formula, space group, method, magnetic moment per atom [Bohr magnetons per atom]
lithium gallium nitride Li6Ga5N7, R3m, r²SCAN, 0.00